Computed values

With r²SCAN, we obtain for hexagonal Ti2AlN (space group P63/mmc, hexagonal) (MAX-phase structure, in shear on (0001) along [2-1-10], other stresses relaxed) a normal strain εn across the shear plane at γ = 15.4% of 2.2 %, a normal strain εn across the shear plane at γ = 17.5% of 2.6 % and a normal strain εn across the shear plane at γ = 21% of 3.2 %.